Computed values

We ran harmonic transition-state theory on optB88-vdW//rev-vdW-DF2 on SiH$_{2}$(ads) → SiH(ads) + H(ads) on the Mo(110) surface (remark: the same calculation in rev-vdW-DF2 missed its lab check on barriers) and found that its log10 of the forward rate constant in s⁻¹ (200 °C) is 11.5, its log10 of the forward rate constant in s⁻¹ (300 °C) is 11.7, its log10 of the forward rate constant in s⁻¹ (400 °C) is 11.9 and its log10 of the backward rate constant in s⁻¹ (300 °C, per site at unit coverages) is 8.7.
When MoO2Cl2 adsorbed on a full inhibitor layer of aniline (bound by aniline → C6H6N* + H*; 1.4 per nm²) on SiO$_{2}$ (amorphous, dried, strained exposed Si, 1.4 free OH/nm²) (1.45 nm² cell) is calculated with optB88-vdW//r²SCAN+rVV10 (remark: not checked against measurements; one patch of a glass that a learned potential made; the slab has a lower form), the molecular adsorption energy (negative if bound) is -0.78 eV.
We ran HSE06 on r²SCAN+rVV10 geometries on B-doped layered hexagonal AlN (6.25% of cation sites, layers held flat) (stress-free, one quasi-random Al45B3N48 cell) (remark: not checked against measurements) and found that its energy relative to the wurtzite phase is 264.5 meV per formula unit.
When oxygen solute at the Σ7 CSL symmetric tilt boundary (321)[-111] in fcc iridium (one solute atom per 0.83 nm²) is calculated with PBEsol (remark: only its sign in r2SCAN was checked against measurements), the Rice-Wang change in the work of separation per solute atom (negative if embrittling) (solute left where the cleavage finds it) is -2.19 eV.
When the surface reaction cyclo[C(C(CH$_{3}$)$_{2}$)CHCHC(CH$_{3}$)CHCH](a) → cyclo[C(C(CH$_{2}$)(CH$_{3}$))CHCHC(CH$_{3}$)CHCH](a) + H(a) on the Ru(10-11) facet is calculated with harmonic transition-state theory on rev-vdW-DF2 (remark: this method missed its lab check on barriers), the log10 of the forward rate constant in s⁻¹ (200 °C) is 11.4, the log10 of the forward rate constant in s⁻¹ (300 °C) is 11.7, the log10 of the forward rate constant in s⁻¹ (400 °C) is 11.8 and the log10 of the backward rate constant in s⁻¹ (300 °C, per site at unit coverages) is 5.3.
We ran PW6B95-D3(BJ)//ωB97X-D3(BJ) (ωB97X-V for some structures) on the gas-phase oxidative addition MoCp(CO)(NO) + HCl → MoHCpCl(CO)(NO) (remark: the same calculation in ωB97M-V missed its lab check on transition metals' reaction enthalpies) and found that its reaction enthalpy at 298 K is -157.7 kJ/mol.
We ran HSE06 on an a-Al$_{2}$O$_{3}$ film with TiN(001) top and bottom electrodes and 5.2 × 10¹⁴ extra O atoms/cm² (interface 1) (remark: one small model of the interface; this method failed its lab check) and found that its electron barrier from the Fermi level to the oxide's CBM is 3.43 eV.
When the reaction BH2* → BH* + H* on W(110) is calculated with r²SCAN+rVV10//rev-vdW-DF2 (remark: the same calculation in rev-vdW-DF2 missed its lab check), the activation barrier from the adsorbed reactant is 0.37 eV.